First-principles data

[DD-RSH-CAM] monoclinic As2Se3 (P21/c), interstitial Zn: nearest-neighbor Zn-Se distance (charge state +2) = 2.60 Å, nearest-neighbor Zn-As distance (charge state 0) = 2.48 Å